Computed values

Calculations on lutetium-doped wurtzite GaN (8.33% of cation sites) (Ga44Lu4N48 SQS (one configuration), (0001) film strained biaxially by 0%, homogeneous +P to -P or reverse switching through the layered hexagonal structure) with r²SCAN+rVV10 (remark: not checked against measurements) yield a switching barrier of 515.0 meV per formula unit, an energy of the reversed state relative to the start, with the dopants left in place of 0.1 meV per formula unit and a spontaneous polarization (half the charge switched along c) of 128.7 μC/cm².
Calculations on an isolated N⁰–As⁰ atom pair (lowest-lying state found, unrestricted orbitals) with scalar-relativistic Hartree-Fock (remark: unlike r2SCAN's) yield a net number of unpaired spins (0.8 Å apart) of 2.
Calculations on polar orthorhombic (Pca2_1) Hf0.5Zr0.5O2, Ge on 6.25% of cation sites, uncompensated O vacancies on 1.56% of O sites (stress-free, one Hf15Zr15Ge2O63 SQS, homogeneous ferroelectric reversal along the tetragonal-mediated path) with r²SCAN+rVV10 (remark: the tetragonal structure is distorted) yield a mean travel of the anions relative to the cations of 0.470 Å and an effective charge of an anion over its travel of -1.98 e.
Calculations on SiH2OC(CF3)(CHC(CF3)(O)) adsorbed on Ir(111) with optB88-vdW//rev-vdW-DF2 (remark: the same calculation in rev-vdW-DF2 missed its lab check; a pose with a barely broken bond is lower; some starts fell apart, so it may be short-lived) yield a formation energy (against H2O(g), CH4(g), SiH4(g), HF(g) and H2(g)) of 6.39 eV.
With HSE06 on r²SCAN geometries, we obtain for an O atom (neighbours Zn at 1.91 Å (which has 3 O), In at 2.24 Å (6 O), In at 2.26 Å (5 O), In at 2.43 Å (4 O); 2.39 Å from the defect) at an O vacancy (charge +1; the missing O was bonded to 1 In and 2 Zn; nearest metals Zn at 1.8 Å, In at 2.0 Å, Zn at 2.3 Å, Zn at 3.4 Å and Zn at 3.5 Å) in amorphous In-Zn-O with In:Zn = 1:1 (remark: a learned potential made the glass; this form is never the stable one in HSE06) a net s spin on the atom (in its PAW sphere) of 0.006 electrons and a net p spin on the atom (in its PAW sphere) of 0.058 electrons.
With PBEsol, we obtain for wurtzite Al0.67Sc0.33N with Y on 16.7% of the cation sites ((0001) film at -1% biaxial strain, one quasi-random Al24Sc16Y8N48 cell) (remark: the same calculation in r2SCAN+rVV10 missed its lab check) an optical permittivity perpendicular to c of 5.89 and an optical permittivity along c of 6.14.
With r²SCAN + Landauer transport, we obtain for Mg substituting for Mo at the (112)[1-10] symmetric tilt grain boundary in C11b MoSi2 (2.44 solute atoms per nm²) (remark: this method missed its lab check on pure metals' clean boundaries; may not be converged; sensitive to the cell, as the crystal has few channels) a specific resistance added to the clean boundary's of -3 fΩ m², a specific resistance of 11.8 fΩ m², a mean electron reflection probability of 60.5 % and a Landauer conductance per area of 0.05129 ×10¹⁵ S/m².
With B2GP-PLYP-D3(BJ)//ωB97X-D3(BJ), we obtain for PH2⁻ formation by electron impact on gas-phase P2H4 (ion-pair channel, with PH2⁺ as co-product) (parent molecule: diphosphane) (remark: not checked against measurements) a thermochemical threshold energy at 0 K of 11.03 eV.
Calculations on an isolated O⁰–Sn⁰ atom pair (Φ = V/V_C, with V_C the bare-nucleus Coulomb repulsion, lowest electronic state found) with scalar-relativistic r²SCAN (remark: not checked against measurements) yield a screening function (0.5 Å apart) of 0.0710, a screening function (0.6 Å apart) of 0.0476, a screening function (0.7 Å apart) of 0.0325, a screening function (0.8 Å apart) of 0.0226, a screening function (0.9 Å apart) of 0.0159 and a screening function (1 Å apart) of 0.0111.
With r²SCAN+rVV10, we obtain for P21/c ZrO2 with 6.25% of the cations replaced by Ge (polar-phase (111) in-plane lattice, ε_∥ = +3%, this phase in its lowest-energy epitaxial orientation, single quasirandom Zr30Ge2O64 supercell) a mean Bader charge of Ge of 2.50 e, a mean Bader charge of Zr of 2.68 e and a mean Bader charge of O of -1.33 e.
With r²SCAN on r²SCAN+rVV10 geometries, we obtain for a Zr atom (bonded to 4 Cl, and to 2 O of the surface) of intact adsorbed ZrCl4 on bare, unpassivated amorphous InGaZnO4 (coverage = 0.86/nm2) (remark: one small patch, and a learned potential made the glass) a Bader charge of Zr (ground state) of 2.50 e, a Bader charge of Zr (with the core hole, counting its charge) of 2.45 e and an adsorbate's gain of Bader electrons with the core hole (which overstates the charge transfer) of 0.43.
Calculations on the complex formed by an interstitial fluorine atom and an interstitial hydrogen atom (F_i–H_i) in baddeleyite-type HfO2 (total spin moment of 0 μB in the 0 charge state and 1 μB in the -1 charge state) with HISS (remark: one charge is never the lowest (negative U); this method missed its lab check) yield a transition level above valence band (0/-1) of 6.35 eV and a transition level below conduction band (0/-1) of 0.23 eV.
With ωB97M-V//ωB97X-D3(BJ) (ωB97X-V for some structures), we obtain for the gas-phase addition WOF4 + CH3OH → W(CH3O)(OH)F4 (remark: not checked against measurements) an activation enthalpy at 298 K (from separated reactants, singlet path) of 46.6 kJ/mol.
Calculations on the aqueous conversion of [Bi(NH3)(H2O)7]³⁺ (dodecahedral, singlet) to [Bi(NH3)(H2O)6]³⁺ (pentagonal bipyramidal, singlet) (balancing H2O in the liquid state) with r²SCAN-D4/SMD//B3LYP-D4 with no outer waters (remark: not checked against measurements) yield a standard Gibbs energy change at 25 °C of 9.6 kJ/mol.
Calculations on CH3C-covered Ni-terminated δ-Ni2Si(100), indexed with b < a < c (A = 1.05 nm²) with rev-vdW-DF2 (remark: not checked against measurements; the surface itself rearranges) yield a mean formation energy per adsorbate (7.6 per nm², against CH4(g) and H2(g)) of 2.39 eV and a mean formation energy per adsorbate (10.5 per nm², against CH4(g) and H2(g)) of 2.78 eV.
Calculations on the band of the bend of OH bonded to Hf and Si (one mode per cell) at the reacting site after the step O-H* + HfCl4 → O-HfCl3* + HCl on α-cristobalite SiO2(101) with 4.9 single silanols per nm² (1.6 nm² cell) with PBEsol (remark: not checked against measurements; the product may have lower forms; rough, from few k-points) yield an infrared intensity (per cell, summed over both in-plane directions) of 120 km/mol.